{"compound": "Al5 As1 P2 Sb2", "space_group": "R3m", "method": "r2SCAN0", "calculated direct band gap [eV]": 2.043}
{"compound": "CaB2HfO6", "space_group": "R-3c", "method": "DFT (PBEsol)", "remark": "without LO-TO splitting", "highest phonon wavenumber at q = 0 (without LO–TO splitting) [cm-1]": 1238}
{"compound": "Ge2 N4 Sn1", "space_group": "Imma", "method": "PET-OMat-S (machine-learned potential)", "G_VRH [GPa]": 134.2, "Young's modulus E in the Hill approximation [GPa]": 323.9, "ν (Hill average)": 0.207, "empirically estimated Vickers hardness [GPa]": 20.26, "longitudinal sound velocity vl (polycrystalline) [km/s]": 7.378, "aggregate shear-wave velocity VS [km/s]": 4.485}
{"compound": "Sr2FeO2F2", "space_group": "I4/mmm", "method": "DFT (r2SCAN)", "remark": "without LO-TO splitting", "highest phonon wavenumber at q = 0 (without LO–TO splitting) [cm-1]": 480}
{"compound": "Al2 Cu1 Sb1 Se2", "space_group": "I-4m2", "system": "with the lattice vectors of CuAl2AsSe2", "method": "hybrid DFT (HSE06)", "calculated direct band gap [eV]": 1.296}
{"compound": "ordered Pt5Sn0.5Ge0.5", "space_group": "P-1", "method": "DFT (PBEsol)", "volume [Å^3/atom]": 15.4}
{"compound": "As2 Ca1 La1 Pd2", "space_group": "P-3m1", "system": "uniaxial strain ∥ [11-20]: +3.6%", "method": "DFT (PBEsol)", "remark": "without LO-TO splitting", "highest phonon wavenumber at q = 0 (without LO–TO splitting) [cm-1]": 221}
{"compound": "CdI2-type SiS2", "method": "rev-vdW-DF2", "calculated band-gap energy [eV]": 1.32}